DFT results

According to DFT (r2SCAN), Ni<sub>3</sub>Sn (space group I4/mmm) has a bulk modulus of 186 GPa.